Simulation summary

## InGa3NAs3 (space group Pm), +3% biaxial strain in (010), no Poisson relaxation
SevenNet-0 (machine-learned potential) results
energy relative to the unstrained cell: 13.29 meV/atom
mean in-plane stress, positive in tension: 3.061 GPa

## MgB2SeS3 (space group Cm), biaxial ε∥ = +2.25%, (100) plane
optPBE-vdW results
energy relative to the unstrained cell: 6.095 meV/atom
mean in-plane stress, positive in tension: 2.392 GPa

## magnesium zinc oxide Mg5ZnO6 (space group R32), +1% biaxial strain in (0001), no Poisson relaxation
WC results
energy relative to the unstrained cell: 2.077 meV/atom
mean in-plane stress, positive in tension: 2.826 GPa

## calcium peroxide (CaO2) (space group Cmcm), biaxial ε∥ = -3%, (001) plane
AM05 results
energy relative to the unstrained cell: 13.66 meV/atom
mean in-plane stress, positive in tension: -5.433 GPa

## ordered Ga0.25Al0.75As0.75Sb0.25 (space group P3m1), biaxial ε∥ = +2.4%, (0001) plane
GFN1-xTB (tight binding) results
energy relative to the unstrained cell: 10.17 meV/atom
mean in-plane stress, positive in tension: 2.818 GPa

## titanium orthosilicate (TiSiO4) (space group Cmmm), +1.5% [010]/[001] shear strain
BLYP results
energy relative to the unstrained cell: 0.755 meV/atom
shear stress: 1.662 GPa

## calcium lanthanum tantalum oxide Ca2LaTaO6 (space group C2/m), +2.25% [100]/[010] shear strain
DFT (PBEsol) results
energy relative to the unstrained cell: 0.444 meV/atom
shear stress: 0.449 GPa

## magnesium silicide (Mg2Si) (space group Fm-3m), -1% [111] uniaxial strain
WC results
energy relative to the unstrained cell: 0.750 meV/atom
uniaxial stress, positive in tension: -1.100 GPa

## magnesium zinc oxide MgZn2O3 (space group I4/mmm), biaxial ε∥ = +0.75%, (001) plane
WC results
energy relative to the unstrained cell: 0.941 meV/atom
mean in-plane stress, positive in tension: 2.146 GPa

## gallium aluminum nitride GaAl2N3 (space group P3m1), biaxial ε∥ = -1%, (0001) plane
DFT (PBEsol) results
energy relative to the unstrained cell: 3.508 meV/atom
mean in-plane stress, positive in tension: -4.918 GPa

## GaAl2P2Sb (space group I-4m2), biaxial ε∥ = +3%, (001) plane
r2SCAN meta-GGA results
energy relative to the unstrained cell: 14.64 meV/atom
mean in-plane stress, positive in tension: 3.276 GPa

## Li2O (space group P42/mnm), -1.2% biaxial strain in the (110) plane
r2SCAN meta-GGA results
energy relative to the unstrained cell: 1.804 meV/atom
mean in-plane stress, positive in tension: -2.647 GPa